DFT results

Formula	Space group	Case	Method	Remark	Result
ZnAl2HfN4	I-42m	-	PBEsol	-	CBM effective mass 0.50 m_0
Sr2Bi2S7	Imma	at 2 GPa	PBEsol	doubtful	DOS near E_F (about ±0.4 eV) 0.245 states/eV per atom
V2CrMo	P4/mmm	-	HSE06	-	lowest q = 0 optical phonon frequency ν_opt (minus sign if imaginary) 231.3 cm^-1
Ag5Au2	I4/mmm	+2% biaxial strain in the (100) plane, other dimensions held	HSE06	doubtful: the k-mesh, or the interpolation on it, may be too coarse	DOS near E_F (about ±0.2 eV) 0.198 states/eV per atom
Li3CrO8	I-42m	-	HSE06	-	largest on-site spin moment 1.135 μB
Ti2IrAl5	C2/m	-	r²SCAN	-	ρ 5.738 g/cm³; mean nearest-neighbour (NN) spacing 2.749 Å; cell length a 9.633 Å; cell parameter along the b axis 5.628 Å; length of lattice vector c 5.498 Å; angle β between the conventional lattice vectors a and c 124.8 degrees
potarite (PdHg)	-	+4.5% shear strain between [100] and [001]	MACE-MPA-0 (machine-learned potential)	-	E(ε) − E(0) 5.931 meV/atom; stress in shear 2.339 GPa
SrNiSn2Ge	I4mm	-	r²SCAN	-	V/N 22.6 A^3/atom